Simulation summary

compound & space group & case & functional & remark & result \\
\hline
CeHf7O16 & P-42m & temperature: 300 & Boltzmann equation in r²SCAN & - & average κL (r2SCAN, 300 K) 7.5 W/m-K; lattice thermal conductivity along the least conductive direction at 300 K (BTE, r2SCAN) 4.39 W/m-K; anisotropy factor κ_lat(max)/κ_lat(min) at T = 300 K from the BTE with the r2SCAN meta-GGA 2.06; mean fractional phonon linewidth at T = 300 K from r²SCAN Boltzmann transport calculations 2.13 % \\
MgGd₂SiO₆ & P2₁/c & temperature: 300 & Boltzmann equation in r²SCAN & without scattering by spins & average κL (r2SCAN, 300 K) 7.9 W/m-K; lattice thermal conductivity along the least conductive direction at 300 K (BTE, r2SCAN) 6.71 W/m-K; anisotropy factor κ_lat(max)/κ_lat(min) at T = 300 K from the BTE with the r2SCAN meta-GGA 1.31 \\
Y₃O₄Br & Cmcm & temperature: 300 & Boltzmann equation in r²SCAN & - & average κL (r2SCAN, 300 K) 5.91 W/m-K; lattice thermal conductivity along the least conductive direction at 300 K (BTE, r2SCAN) 5.07 W/m-K; anisotropy factor κ_lat(max)/κ_lat(min) at T = 300 K from the BTE with the r2SCAN meta-GGA 1.48; mean relative phonon linewidth at 300 K (r2SCAN) 2.1 %; relative coherence contribution to the lattice thermal conductivity at 300 K (BTE, r2SCAN) 5.65 % \\
V₄BeSe₈ & F4̄3m & temperature: 300 & Boltzmann equation in r²SCAN & without scattering by spins & average κL (r2SCAN, 300 K) 9.9 W/m-K; lattice thermal conductivity along the least conductive direction at 300 K (BTE, r2SCAN) 9.89 W/m-K; anisotropy factor κ_lat(max)/κ_lat(min) at T = 300 K from the BTE with the r2SCAN meta-GGA 1.00 \\